Calculated properties

Au on Si's site next to interstitial vanadium (V, which isn't a vacancy) in diamond cubic Si in Fd-3m (net spin 1 μB at charge +1 and 2 μB at charge 0) was studied in DFT-r2SCAN (remark: may be a broken-symmetry spin state; from an extrapolated curve; such barriers missed their lab check, and real ones can be far lower), where its ΔE_b for hole capture, q = 0 (classical, from potential energy curves along the configuration coordinate) equals 0.12 eV.